Computed values

N adatom on Cu(110) by r²SCAN+rVV10 -> shortest adatom–Cu bond length at the global-minimum site 1.94 Å, vertical adatom height in the most favourable adsorption site, referenced to the clean surface's outermost atom 0.51 Å, Bader charge at the lowest-energy site -1.17 e, unsigned Hirshfeld spin moment of the adatom in its ground-state adsorption site 0.00 μB